{"formula": "a free-standing (001) film of 6 cation layers cut from non-polar orthorhombic (Pbcn) ZrO2", "case": "indexed on a 5.0 × 5.6 × 5.2 Å cell, with 2 H2O taken up on each face per 28 Å² cell", "xc": "r2SCAN on r2SCAN+rVV10 geometries", "remark": "not checked against measurements; the Pbcn crystal isn't quite a minimum; it may have no barrier to the lower form; only metastable", "relative energy (references: bulk monoclinic P21/c and free H2O, 0 K) [meV per cation]": 54.7}